Calculated properties

## RhH(CO)₄* dissociation to Rh(CO)₄* + H* on O/Rh(111) with 7.9 O atoms/nm², 1.01 nm² cell
rev-vdW-DF2 results
remark: the layer rearranges into a higher form than its reference, and a lower one may exist; the search may have missed a lower arrangement of the layer; the saddle is mainly another motion than the bond's breaking
stretched Rh-H bond length in the TS geometry (bond breaking): 2.00 angstrom
TS imaginary mode frequency with a frozen slab (absolute value): 210 cm⁻¹
total net Bader charge of the adsorbed species in the TS geometry: -0.21 e
zero-point energy correction to the forward activation energy: -0.10 eV